## Al₃HgLiO₁₂Si₃ [P-1, triclinic]
DFT (r2SCAN) results
ΔHf: -2.79 eV atom⁻¹

## ScTiC [F-43m]
DFT (r2SCAN) results
net magnetization: 0.00 μ_B/atom